First-principles data

At the LAK + Boltzmann transport with a constant relaxation time level, Hf2Co (space group Fd-3m) (r2SCAN structure) (remark: the same calculation in r2SCAN missed its lab check on Hall coefficients for a constant mean free path) shows a weak-field ordinary Hall coefficient at 295 K of -3.95 ×10⁻¹⁰ m³/C. At the ωB97M-V/SMD//B3LYP-D4 level, the aqueous cleavage of the Si-N bond of Si(SiH3)(NH2)2-NHSiH3 (a cluster model of silicon-rich nitride) by HF (3 further explicit waters, etchant at 1 mol/L, associative path) (remark: this method missed its lab check) shows a Gibbs energy change ΔG for forming the prereaction complex from the separated reactants at 25 °C of 8.5 kJ/mol, a G(first intermediate, adduct) − G(separated reactants) at 25 °C of -46.6 kJ/mol, a free energy of intermediate 2 (an adduct) with respect to the isolated reactants at 25 °C of 1.9 kJ/mol, a free energy of the Si–O bond-forming transition state TS3 relative to the isolated reactants at 25 °C of 25.9 kJ/mol, a G_rel of the 3rd intermediate (adduct, T = 25 °C, zero at isolated reactants) of -46.9 kJ/mol and a Gibbs free energy change from the separated reactants to the fourth intermediate (an adduct) at 25 °C of -12.6 kJ/mol. According to PBE0-D3(BJ)//ωB97X-D3(BJ), the reactant complex (RC) for the ligand-exchange reaction MoOF₄ + Al(CH₃)₃ → MoO(CH₃)F₃ + Al(CH₃)₂F in the gas phase (singlet spin state) (remark: not checked against measurements) has an enthalpy relative to the separated reactants at 298 K of -23.0 kJ/mol. According to ωB97M-V//r2SCAN+rVV10, the reaction Mo(CO)6 → Mo(CO)5* + CO at a full inhibitor layer of iodoethane (bound by EtI + H* → C2H5* + HI; 4.5 per nm²), less one molecule per cell, on amorphous Al2O3 with 7.2 OH per nm² (1.11 nm² cell) (remark: not checked against measurements; one patch of a glass that a learned potential made; the separated products may be too high; the slab has a lower form) has an overall reaction energy, separated reactants to separated products of 0.35 eV. According to r2SCAN + SOC + Boltzmann transport with a constant relaxation time, NbRh3 (space group Pm-3m) (r2SCAN structure) (remark: the same calculation in r2SCAN missed its lab check on Hall coefficients for a constant mean free path) has a weak-field ordinary Hall coefficient at 295 K of 2.80 ×10⁻¹⁰ m³/C. At the DFT-r2SCAN level, substitutional F solute on the S site at the (0001) deformation fault (I2) in CdS (space group P6₃mc) (defect charge of +1) shows a Bader charge on F at the site closest to the fault plane of -0.80 e, a distance between fluorine and its closest atom, for F on the site nearest the fault plane of 2.379 angstrom, a QTAIM charge of F at a site remote from the fault of -0.80 e and a shortest bond length of F in the bulk-like region away from the fault of 2.367 angstrom. At the HSE06 ΔSCF on r2SCAN geometries level, N on O's site in wurtzite ZnO (space group P63mc) (charge -1, atom: O with 4 Zn at 1.95 to 2.02 Å, 3.2 Å from the defect) (remark: such values missed their lab check) shows an O 1s XPS chemical shift relative to the defect-free host of -0.58 eV. At the HSE06 on r2SCAN geometries level, an O atom (bonded to 2 In and 2 Zn; to 3 In and 1 Zn without the defect; 2.37 Å from the defect) at an O vacancy holding one H (charge +1; as H on metal; the missing O was bonded to 1 In and 3 Zn; nearest metals Zn at 1.9 Å, Zn at 2.0 Å, Zn at 2.1 Å, Zn at 2.7 Å and In at 3.0 Å) in a-InZnO (In:Zn = 1:1) (remark: such values missed their lab check; a learned potential made the glass; includes a lasting rearrangement of the glass) shows a C_Q(¹⁷O) of -2.24 MHz.